Formula, Space group, Case, Theory, Remark, Result
a-SiO2 with 4.1 OH/nm², -, "reaction O-H* + O-SiCl3* → (O)2SiCl2* + HCl (later ligand exchange; following O-H* + SiCl4 → O-SiCl3* + HCl; the grafted Si is bonded to one O of the surface), periodic surface cell, 1.45 nm²", r2SCAN+rVV10, one patch of a glass that a learned potential made, bond distance of the new Si-O bond in the product state 1.64 angstrom; bond distance of the new H-O bond in the product state 0.97 angstrom
InGaZnO4 (indium gallium zinc oxide), No. 10, "pair made of Sn at the Ga position and a Ga vacancy, Ga and Zn ordered in rows, charge -1, spin 1/2, about C1 symmetry, nucleus: O with 3 In at 2.09 to 2.11 Å, 3.17 Å from the atom with the most spin", r2SCAN on HSE06 geometries, this charge is never the stable one, oxygen-17 quadrupole coupling constant (QCC) 2.62 MHz; site spin magnetisation (Voronoi-cell integration) 0.056 electrons
amorphous indium-zinc oxide (1:1 In:Zn), -, "In atom (bonded to 5 O at 2.05 to 2.36 Å), pristine, quenched model 4", LAK on r2SCAN geometries, "such values missed their lab check, which had only other elements; a learned potential made the glass", ¹¹⁵In nuclear quadrupole coupling constant (C_Q) 270 MHz
Ru_Rh defect 4.3 Å below the Rh(111) surface, -, -, RPBE on rescaled rev-vdW-DF2 geometries, the same calculation in rev-vdW-DF2 missed its lab check on pure metals, "substitution energy E_sub (Ru on the Rh site, elemental solid reference states) 0.03 eV"
"Ni–Xe pair (neutral atoms, isolated)", -, "lowest electronic state found, head-on collision, vs. center-of-mass energy", scalar-relativistic Hartree-Fock, not checked against measurements, minimum internuclear distance at a collision energy of 1 eV 2.771 angstrom; minimum internuclear distance at a collision energy of 3 eV 2.251 angstrom; minimum internuclear distance at a collision energy of 10 eV 1.742 angstrom; minimum internuclear distance at a collision energy of 30 eV 1.410 angstrom; minimum internuclear distance at a collision energy of 100 eV 1.109 angstrom; minimum internuclear distance at a collision energy of 300 eV 0.876 angstrom
monoclinic hafnium(IV) oxide, No. 14, "S at the O position, charge +1, spin 1/2, on the O site with 3 Hf at a mean 2.08 Å, about C1 symmetry, nucleus: Hf with 6 O at 2.06 to 2.17 Å and 1 S at 2.44 Å, 2.44 Å from the atom with the most spin", PBEsol on HSE06 geometries, this charge is never the stable one; the isotropic part lacks core polarization, A_iso(¹⁷⁷Hf) -10.3 MHz; dipolar ¹⁷⁷Hf hyperfine coupling constant T (A∥ = a_iso + 2T) -0.51 MHz
a-Al2O3 (7.2 OH/nm²), -, "surface O atom (bonded to 2 H and Al; donating an H bond to O; level with the adsorbate-free surface's top heavy atom) beside reacted CF3COOH (split into C2F3O2 (on Al) and H (on O)), surface concentration Γ = 0.90 nm⁻²", HSE06 ΔSCF on r2SCAN+rVV10 geometries, "its lab check passed, but had no case like this; one small patch, and a learned potential made the glass; the surface is metastable, as it has a lower form; other products may be lower", O 1s XPS binding energy referred to the vacuum level of the surface before adsorption and calibrated to a single measured peak 540.08 eV; ΔBE(O 1s) vs. the substrate peak 4.09 eV
GaAs, F-43m, "30° Shockley partial, Burgers vector 1/6⟨112⟩, line along ⟨110⟩, glide plane (111), core structure: glide set, with its core atoms paired along the line, dipole array with cores 19 Å apart", dielectric-dependent r2SCAN hybrid on r2SCAN geometries, not checked against measurements, "total energy per unit length of dislocation line, E_core + Eel + ESF, As/Ga core average 0.415 eV/Å"
S/Ru(0001) with 1.3 S atoms nm⁻² adsorbed on the originally clean surface, -, "reaction 1/2 S2(g) → S(surface), 0.76 nm^2 surface supercell", RPBE//r2SCAN+rVV10, r2SCAN+rVV10 missed its lab check, mean reaction energy between zero coverage and this coverage -2.93 eV
a-Ta2O5, -, "reaction Ta-O + H2O → Ta-OH + H-O of one molecule with one Ta-O bond, for cleavage of one 1.85 Å bond selected for a low transition-state energy, where the attacked Ta has 5 O neighbors and the departing O has 2 Ta neighbors, with an Ta–O–Ta angle of 134°", PBE0-D3(BJ) on r2SCAN+rVV10 geometries, a learned potential made the glass, calculated Γ-point band gap of the cell before the molecule is introduced 5.48 eV; calculated Γ–Γ gap of the periodic cell at the reactant-complex geometry 5.47 eV
gaseous GaMe(OMe)2, -, name: dimethoxo(methyl)gallium, binary-encounter-Bethe (BEB) theory on Hartree-Fock orbitals with an ωB97M-V threshold, not checked against measurements, total electron impact ionisation cross-section at 70 eV 14.0 Å²; total electron impact ionisation cross-section at 100 eV 14.1 Å²; total electron impact ionisation cross-section at 200 eV 11.7 Å²; total electron impact ionisation cross-section at 500 eV 7.26 Å²; total electron impact ionisation cross-section at 1000 eV 4.54 Å²
an isolated pair of neutral Sc and Ga atoms, -, "lowest electronic state found, positive if the Ga end is positive", scalar-relativistic r2SCAN, -, electric dipole moment μ(r = 1.8 Å) -1.48 D; electric dipole moment μ(r = 2 Å) -2.66 D; electric dipole moment μ(r = 2.2 Å) -3.28 D; electric dipole moment μ(r = 2.4 Å) -1.42 D